{"formula": "O vacancy near the interface of Al2O3 on cation-terminated In0.5Ga0.5As(001)", "case": "1.0 Å into the amorphous Al2O3 from interface 1, the upper cation-terminated (001) face of In0.5Ga0.5As against Al2O3, total charge +1, reaction: H in the O vacancy → the vacancy + H on a nearby anion", "xc": "r2SCAN", "remark": "one path at one site in one model; not checked against measurements", "forward barrier [eV]": 2.48, "reverse barrier [eV]": 0.81, "reaction energy (final less initial state) [eV]": 1.67}
{"formula": "nitrogen dangling bond backed by two silicon atoms in the vicinity of the interface between a nitrided SiO2 film and (110)-oriented silicon", "case": "0.3 Å into the amorphous SiO2 from interface 2, total charge +1, reaction: N-H + H in a bond of the channel → bare N + H2", "xc": "HISS", "remark": "one path at one site in one model; a route with other bond changes is lower; not checked against measurements", "forward barrier [eV]": 2.68}
{"formula": "a regular Si-O bond near the interface of monoclinic HfO2(001) on amorphous SiO2", "case": "0.6 Å into the amorphous SiO2 from interface 1, total charge 0, reaction: Si-O + H2 → Si-H + H-O", "xc": "HSE06", "remark": "one path at one site in one model; the bonds that change differ from those named; may include a change elsewhere in the stack; more than one step, with one saddle converged; not checked against measurements", "forward barrier [eV]": 2.29, "reverse barrier [eV]": 1.26}
{"formula": "a Ge dangling bond (backed by two Si and one Ge) near the interface of SiO2 on relaxed Si0.5Ge0.5(001)", "case": "0.5 Å into the Si0.5Ge0.5 from interface 2, total charge 0, reaction: Ge• + H2 → Ge-H + H", "xc": "HSE06", "remark": "one path at one site in one model; the released atom ends up bonded, not free; the reactants have a lower arrangement; this method missed its lab check", "forward barrier [eV]": 0.32, "reaction energy (final less initial state) [eV]": -0.69}
{"formula": "an O vacancy near the interface of amorphous HfO2 on amorphous Al2O3", "case": "0.1 Å into the amorphous Al2O3 from interface 1, total charge +2, reaction: H in the O vacancy + H on a nearby anion → the vacancy + H2", "xc": "r2SCAN", "remark": "one path at one site in one model; not checked against measurements", "forward barrier [eV]": 0.31, "reverse barrier [eV]": 1.30, "reaction energy (final less initial state) [eV]": -1.00}
{"formula": "N DB with two Al back bonds and one Ga back bond near the SiO2/Al0.25Ga0.75N interfaces on the polar faces", "case": "0.8 Å into the Al0.25Ga0.75N from interface 2, the N face, (000-1), of Al0.25Ga0.75N against SiO2, total charge 0, reaction: N• + H2 → N-H + H", "xc": "r2SCAN", "remark": "one path at one site in one model; not checked against measurements", "forward barrier [eV]": 0.05, "reverse barrier [eV]": 0.55, "reaction energy (final less initial state) [eV]": -0.49}
{"formula": "•Ge≡Si3 dangling-bond center close to the SiO2/relaxed Si0.75Ge0.25(001) interface", "case": "0.5 Å into the Si0.75Ge0.25 from interface 2, total charge 0, reaction: Ge• + H2 → Ge-H + H", "xc": "r2SCAN+rVV10", "remark": "one path at one site in one model; the released atom ends up bonded, not free; the reactants have a lower arrangement; the same calculation in HSE06 missed its lab check", "forward barrier [eV]": 0.19, "reaction energy (final less initial state) [eV]": -0.69}
{"formula": "Ga dangling bond (two As and one O neighbours) near the interface of Al2O3 on Ga-terminated GaAs(001)", "case": "0.5 Å into the GaAs from interface 2, the lower cation-terminated (001) face of GaAs against Al2O3, total charge 0, reaction: Ga• + HF → Ga-F + H", "xc": "r2SCAN+rVV10", "remark": "one path at one site in one model; the released atom ends up bonded, not free; not checked against measurements", "forward barrier [eV]": 0.11}
{"formula": "an O vacancy near the interface of amorphous HfO2 on amorphous InGaZnO4", "case": "5.6 Å into the amorphous HfO2 from interface 2, total charge +2, reaction: H in the O vacancy + H on a nearby anion → the vacancy + H2", "xc": "HISS", "remark": "one path at one site in one model; the H2 is bound to the site; an end point may not be fully relaxed; may include a change elsewhere in the stack; more than one step, with one saddle converged; the reactants have a lower arrangement; not checked against measurements", "forward barrier [eV]": 0.14}
{"formula": "Si DB with Si_2O backbonding near the interface of HfO2/SiO2/Si(001)", "case": "0.6 Å into the Si from interface 1, the upper (001) face of Si against SiO2, total charge 0, reaction: Si• + H2 → Si-H + H", "xc": "HISS", "remark": "one path at one site in one model; the released atom ends up bonded, not free; the same calculation in HSE06 missed its lab check", "forward barrier [eV]": 1.37, "reverse barrier [eV]": 0.86, "reaction energy (final less initial state) [eV]": 0.52}
{"formula": "O dangling bond (backed by one Ge) near the interface of GeO2 on Ge(001)", "case": "5.0 Å into the amorphous GeO2 from interface 2, total charge 0, reaction: O-H + H′2 → O-H′ + HH′", "xc": "RPBE", "remark": "one path at one site in one model; not checked against measurements", "forward barrier [eV]": 2.74, "reverse barrier [eV]": 2.74, "reaction energy (final less initial state) [eV]": 0.00}
{"formula": "a regular Si-O bond near the interface of orthorhombic Hf0.5Zr0.5O2(100) on amorphous SiO2", "case": "0.6 Å into the amorphous SiO2 from interface 1, total charge 0, reaction: among the atoms of Si-O + HF, a step that breaks Hf-O, Hf-O, Si-O, Si-F and O-H and forms Hf-O, Hf-O, Si-F, Si-O and O-H", "xc": "HSE06", "remark": "one path at one site in one model; a more direct path may be much lower; may include a change elsewhere in the stack; more than one step, with one saddle converged; not checked against measurements", "forward barrier [eV]": 2.12, "reverse barrier [eV]": 0.18}
{"formula": "a C dangling bond (backed by three Si, a C adatom over a second-layer C) near the interface of SiO2 on the polar faces of 4H-SiC", "case": "0.5 Å into the amorphous SiO2 from interface 1, the Si face, (0001), of 4H-SiC against SiO2, total charge 0, reaction: C• + H2 → C-H + H", "xc": "r2SCAN", "remark": "one path at one site in one model; the released atom ends up bonded, not free; the same calculation in HSE06 missed its lab check", "forward barrier [eV]": 0.56, "reverse barrier [eV]": 2.71, "reaction energy (final less initial state) [eV]": -2.15}
{"formula": "intact Zn–O bond near the amorphous SiO2/amorphous InGaZnO4 interface", "case": "0.6 Å into the amorphous SiO2 from interface 1, total charge 0, reaction: among the atoms of Zn-O + NH3, a step that breaks In-O, In-O, Zn-O, Zn-O, Zn-O, Si-N and N-H and forms In-O, Zn-N, Zn-O, Zn-N and O-H", "xc": "r2SCAN", "remark": "one path at one site in one model; a more direct path may be much lower; may include a change elsewhere in the stack; not checked against measurements", "forward barrier [eV]": 4.10, "reverse barrier [eV]": 1.75}
{"formula": "trivalent silicon defect (neighbors: 2 Ge + 1 Si) near the interface of Si-lattice-matched strained Si0.75Ge0.25(001) with a HfO2-on-SiO2 dielectric", "case": "0.6 Å into the Si0.75Ge0.25 from interface 4, the lower (001) face of Si0.75Ge0.25 against SiO2, total charge 0, reaction: Si-H → bare Si + H on a nearby anion", "xc": "HSE06", "remark": "one path at one site in one model; this method missed its lab check", "forward barrier [eV]": 2.25}
{"formula": "V_O defect in the interface region of a-Al2O3 on a-InGa3Zn2O8", "case": "0.7 Å into the amorphous Al2O3 from interface 1, total charge +1, reaction: H in the O vacancy → the vacancy + H on a nearby anion", "xc": "HISS", "remark": "one path at one site in one model; not checked against measurements", "forward barrier [eV]": 2.94, "reverse barrier [eV]": 0.33, "reaction energy (final less initial state) [eV]": 2.61}
{"formula": "V_O defect in the interface region of a-HfO2 on a-InGa3Zn2O8", "case": "6.3 Å into the amorphous InGa3Zn2O8 from interface 2, total charge +2, reaction: H in the O vacancy + H on a nearby anion → the vacancy + H2", "xc": "r2SCAN", "remark": "one path at one site in one model; may include a change elsewhere in the stack; not checked against measurements", "forward barrier [eV]": 2.32, "reverse barrier [eV]": 0.31, "reaction energy (final less initial state) [eV]": 2.01}
{"formula": "regular homopolar Si-Si bond near the Si4O5N2/Si(001) interface", "case": "1.0 Å into the Si from interface 1, total charge 0, reaction: among the atoms of Si-Si + HCl, a step that breaks Si-Si and Cl-H and forms Si-H, Si-Cl and Si-H", "xc": "HSE06", "remark": "one path at one site in one model; a more direct path may be much lower; not checked against measurements", "forward barrier [eV]": 1.24, "reverse barrier [eV]": 0.89}
{"formula": "Si2N2O layer on Si(001)", "case": "Si dangling bond (backed by three Si, a centre of the Pb family) near the interface, 0.8 Å into the Si from interface 1, total charge 0, reaction: Si• + H2 → Si-H + H", "xc": "r2SCAN", "remark": "one path at one site in one model; the released atom ends up bonded, not free; an end point may not be fully relaxed; more than one step, with one saddle converged; the path dips below its start; the same calculation in HSE06 missed its lab check", "forward barrier [eV]": 0.95}
{"formula": "regular Al-O bond near the interface of Al2O3 on Ge(001)", "case": "0.9 Å into the amorphous Al2O3 from interface 1, the upper (001) face of Ge against Al2O3, total charge 0, reaction: Al-O + H2 → Al-H + H-O", "xc": "RPBE", "remark": "one path at one site in one model; not checked against measurements", "forward barrier [eV]": 2.35}
{"formula": "regular Si-O bond near the interface of SiO2 on the polar faces of GaN", "case": "1.3 Å into the amorphous SiO2 from interface 1, the Ga face, (0001), of GaN against SiO2, total charge 0, reaction: Si-O + HF → Si-F + H-O", "xc": "r2SCAN", "remark": "one path at one site in one model; not checked against measurements", "forward barrier [eV]": 1.97, "reverse barrier [eV]": 2.28, "reaction energy (final less initial state) [eV]": -0.31}
{"formula": "a Ga dangling bond (backed by three As) near the interface of HfO2 on GaAs(110)", "case": "1.0 Å into the GaAs from interface 2, the lower (110) face of GaAs against HfO2, total charge +1, reaction: Ga-H + H on an anion → bare Ga + H2", "xc": "r2SCAN", "remark": "one path at one site in one model; the reactants have a lower arrangement; not checked against measurements", "forward barrier [eV]": 0.04, "reaction energy (final less initial state) [eV]": -0.46}
{"formula": "V_O defect in the interface region of a-ZrO2 on a-SiO2", "case": "1.2 Å into the amorphous ZrO2 from interface 1, total charge +1, reaction: H in the O vacancy → the vacancy + H on a nearby anion", "xc": "HSE06", "remark": "one path at one site in one model; an end point may not be fully relaxed; more than one step, with one saddle converged; not checked against measurements", "forward barrier [eV]": 2.65}
{"formula": "V_O defect in the interface region of a-Al2O3 on a-InGaZnO4", "case": "1.2 Å into the amorphous Al2O3 from interface 1, total charge +1, reaction: H in the O vacancy → the vacancy + H on a nearby anion", "xc": "HISS", "remark": "one path at one site in one model; the reactants have a lower arrangement; not checked against measurements", "forward barrier [eV]": 2.14}